KScPb2O6 (space group Amm2), at 4 GPa
functional: r²SCAN
unit-cell parameter a: 8.368 Å
b-axis lattice constant: 5.830 Å
c-axis lattice parameter: 6.029 Å
ρ_calc: 6.712 g/cm³
mean nearest-neighbor separation: 2.153 Å
shortest Pb–neighbor distance in the first coordination shell: 2.085 Å

Co-Ag compound Co₃Ag (space group Pmmm), biaxial ε∥ = -3%, (001) plane
functional: GGA-PBEsol
cell volume per atom: 11.9 Å3/atom

BiSbSe₃ (space group Pnma), -1% uniaxial strain parallel to [010]
functional: HSE06@PBE
calculated band-gap energy: 1.15 eV

lead calcium zirconium oxide (PbCaZr₂O₆) (space group P4/mmm)
functional: DFT-LDA
calculated direct band gap: 2.782 eV